First-principles data

hexagonal gadolinium oxide was studied in PBEsol+SOC, where its magnetic moment equals 2.78 μB per atom.
tetragonal Fr2NiF5 (P4/mmm) (on the lattice of Fr2PdF5) was studied in OFR2, where its magnetic moment equals 0.12 μB per atom.
tetragonal FeNi4Zn3 (P4/mmm) (+2% biaxial strain in the (001) plane, other dimensions held) was studied in BEEF-vdW, where its magnetic moment equals 0.45 μB per atom.
Within DFT (PBEsol), orthorhombic Co6Sn5Al (Cmmm) (+3.6% biaxial strain in the (010) plane) is found to have a magnetic moment of 0.30 μB per atom.
monoclinic KVS2O8 (C2/m) was studied in sX-LDA, where its magnetic moment equals 0.17 μB per atom.
Within v2-sregTM, hexagonal WV3S4Te4 (P-6m2) is found to have a magnetic moment of 0.25 μB per atom.
monoclinic TaNbVWTe8 (Cm) (+4.5% biaxial strain in the (100) plane) was studied in r2SCAN+rVV10, where its magnetic moment equals 0.19 μB per atom.
tetragonal MnFe2PdCo2 (P4mm) was studied in rVV10, where its magnetic moment equals 2.13 μB per atom.
Within rev-vdW-DF2, monoclinic MnSn2O2Cl2 (C2/m) (spins 120° spiral) is found to have a magnetic moment of 0.00 μB per atom.
tetragonal O (oxygen) (P4_2/mnm) (at 4.5 GPa) was studied in ωB97X, where its magnetic moment equals 1.00 μB per atom.
Within DFT (PBEsol), cubic CaCo7O12 (Im-3) (remark: not the ground state) is found to have a magnetic moment of 0.35 μB per atom.
rhombohedral Mn3Cu3Se8 (R-3m) (spins up-up-down) was studied in HSE06 hybrid DFT, where its magnetic moment equals 0.14 μB per atom.
Within PBEsol+SOC, PtCo2 (Fd-3m) (spins parallel) is found to have a magnetic moment of 1.26 μB per atom.
Within rVV10+SOC, MnIrO4 (P21) is found to have a magnetic moment of 0.43 μB per atom.
Fe2Pd8Co (C2/m) was studied in r2SCAN meta-GGA, where its magnetic moment equals 1.02 μB per atom.
Fe4CoAl5 (P4/mmm) was studied in DFT (PBEsol), where its magnetic moment equals 0.26 μB per atom.
rhombohedral Fe3AlN4 (R3m) (+1.2% biaxial strain in the (0001) plane) was studied in DFT (PBEsol) (remark: doubtful), where its magnetic moment equals 0.01 μB per atom.
Within DFT (PBEsol), cubic CmPd3 (Pm-3m) is found to have a magnetic moment of 0.00 μB per atom.
cubic CuSbF6 (copper(I) hexafluoroantimonate) (Fm-3m) was studied in SCAN, where its magnetic moment equals 0.01 μB per atom.
Within r2SCAN meta-GGA, GdCoGe3 (I4mm) is found to have a magnetic moment of 1.39 μB per atom.
Within DFT-LDA, CoGeF4 (C2/c) (at 3 GPa) is found to have a magnetic moment of 0.50 μB per atom.
Within HSE06 hybrid DFT, MnNbO3 (R-3c) (spins alternating (0001) planes) is found to have a magnetic moment of 0.00 μB per atom.
tetragonal Ag5Mn2Sb (I4/mmm) (on the lattice of Pd5Mn2Sb) was studied in r2SCAN+rVV10, where its magnetic moment equals 0.00 μB per atom.
Within LDA+U, cubic RbFeCl3 (Pm-3m) is found to have a magnetic moment of 0.00 μB per atom.